Formula  Functional  Remark  Closest Au contact distance at the base of the step [Å]  q_Bader at the step foot [e]  Hirshfeld spin moment, absolute value, at the step's foot [μ_B]
a single Al adatom at an A step (with a square microfacet) of Au(111)  r2SCAN+rVV10  the adatom is metastable, as it's lower once it enters or rearranges the surface  2.50  1.72  0.00